First-principles data

B3PW91 run on CsKTlTaSe4 (I222) finished: computed band gap = 3.52 eV